Formula; Space group; Theory; r2SCAN electron mean free path at 300 K [nm]
orthorhombic Sr-Ca-Zn compound SrCaZn₃; Cmcm, orthorhombic; phonons alone in r2SCAN, at 300 K; 5.7
Ta5W5Mo2; P4/mmm; phonons alone in r2SCAN, at 300 K; 19.6